DFT results

Formula & Symmetry & Theory & Result \\
\hline
Ge8 Ta1 V2 W1 & P-1 & HSE06 & heat of formation -0.11 eV atom⁻¹ \\
As12 Mg4 P6 S1 & I-43m & PBEsol & calculated energy gap 0.26 eV \\